compound, symmetry, functional, N(E) within ~0.4 eV of EF [states/eV per atom]
RaAs3, C2/m, r²SCAN+SOC, 0.092